DFT results

Within HISS, an Al vacancy near the interface of SiO2 on the polar faces of Al0.25Ga0.75N (1.4 Å into the Al0.25Ga0.75N from interface 2, the N face, (000-1), of Al0.25Ga0.75N against SiO2, at a site bonded to 4 N) (remark: one site in one model; the same calculation in HSE06 missed its lab check) is found to have a trap energy ET − EV for the -1/-2 transition, with respect to the Al0.25Ga0.75N valence band of 2.49 eV and a trap energy ET − EV for the -2/-3 transition, with respect to the Al0.25Ga0.75N valence band of 3.47 eV.

V_Al near the Si3N4/Al0.25Ga0.75N interface on the polar faces of Al0.25Ga0.75N (1.4 Å into the Al0.25Ga0.75N from interface 2, the N face, (000-1), of Al0.25Ga0.75N against Si3N4, at a site bonded to 4 N) was studied in HISS (remark: one site in one model; a metastable level in HSE06; includes a wider rearrangement of the stack; a broken-symmetry spin state; the same calculation in HSE06 missed its lab check), where its trap energy ET − EV for the +1/0 transition, with respect to the Al0.25Ga0.75N valence band equals 2.46 eV and its trap energy ET − EV for the 0/-1 transition, with respect to the Al0.25Ga0.75N valence band equals 2.30 eV.

a Ga dangling bond (backed by three N) with added SH near the interface of Al2O3 on Al0.25Ga0.75N(0001) (0.8 Å into the Al0.25Ga0.75N from interface 1, the Ga face, (0001), of Al0.25Ga0.75N against Al2O3) was studied in r2SCAN (remark: one site in one model; the glass itself may hold the carrier; a lower structure may be missing; the passivant also bonds to other atoms; the passivant doesn't stay bonded at the defect; the defect moves or rebonds away from this site; a nearby site is lower; a lower state of another sort isn't counted; its depth differs with its charge; the same calculation in HSE06 missed its lab check), where its trap energy ET − EV for the +2/+1 transition, with respect to the Al0.25Ga0.75N valence band equals 0.43 eV and its trap energy ET − EV for the +1/0 transition, with respect to the Al0.25Ga0.75N valence band equals 0.48 eV.